{"formula": "ordered Cd0.8Zn0.2S", "sg": "R3m, No. 160", "case": "Cd-site In, on the 3a site, fractional coordinates 0, 0, 0.4", "xc": "HSE06", "(+1/0) thermodynamic transition level above the valence band edge [eV]": 2.17, "(+1/0) thermodynamic transition level below the conduction band edge [eV]": 0.03}
{"formula": "(110) Cr3Si-type V3As surface", "case": "As-terminated, with V beneath", "xc": "r²SCAN", "workfunction [eV]": 4.5}
{"formula": "(10-11) CoNiSi4 surface", "sg": "R-3m, No. 166", "case": "terminated by half a layer of Ni, with Si beneath", "xc": "r²SCAN", "direction-averaged surface stress (tensile positive) [N/m]": 0.9}
{"formula": "cristobalite-type BAsO4", "case": "As interstitial", "xc": "r²SCAN with HSE06 band edges", "unpaired electron count at charge +5": 0.00, "unpaired electron count at charge +3": 0.00, "unpaired electron count at charge +1": 0.00, "unpaired electron count at charge 0": 1, "unpaired electron count at charge -1": 0.00}
{"formula": "monoclinic HfO2", "sg": "P21/c, No. 14", "case": "pair made of O-site C and Hf-site Ta", "xc": "HSE06", "spin magnetic moment in the +4 charge state [μB]": 1, "spin magnetic moment in the +3 charge state [μB]": 0, "spin magnetic moment in the +2 charge state [μB]": 1, "spin magnetic moment in the -1 charge state [μB]": 0, "spin magnetic moment in the -2 charge state [μB]": 1}
{"formula": "2H-MoTe2", "sg": "P63/mmc", "case": "interstitial Mo", "xc": "DD-RSH-CAM", "(+2/+1) thermodynamic transition level above the valence band edge [eV]": 0.26, "(+2/+1) thermodynamic transition level below the conduction band edge [eV]": 0.88}
{"formula": "BaMgTe2", "sg": "Pnma, No. 62", "case": "H in an interstitial position", "xc": "HSE06", "(+1/-1) thermodynamic transition level above the valence band edge [eV]": 0.85, "(+1/-1) thermodynamic transition level below the conduction band edge [eV]": 1.10}
{"formula": "(01-15) Ni2Ge(BO3)2 surface", "sg": "R-3, No. 148", "case": "O-terminated, with NiBO2 beneath", "xc": "r²SCAN+U+rVV10", "surface formation energy [J m-2]": 0.5}
{"formula": "MoO3", "sg": "Pna21, No. 33", "case": "Mo-site Ta", "xc": "r²SCAN with HSE06 band edges", "PL FWHM (300 K, electron capture, initial charge 0) [eV]": 0.65}
{"formula": "stannite-type Cu2HgGeS4", "case": "S-site F, in the growth limit that most favours this defect", "xc": "r²SCAN with HSE06 band edges", "defect formation energy E^f for a mid-gap Fermi level [eV]": 0.96}
{"formula": "(101) BaAl2O4 surface", "sg": "P212121, No. 19", "case": "O-terminated, with 2 Al beneath, from the bulk band edges", "xc": "HSE06", "EA [eV]": 1.9}
{"formula": "(103) Sr2Cu3O4Br2 surface", "sg": "I4/mmm, No. 139", "case": "terminated by half a layer of Cu, with O2Br beneath, from the bulk band edges", "xc": "r²SCAN", "EA [eV]": 4.3}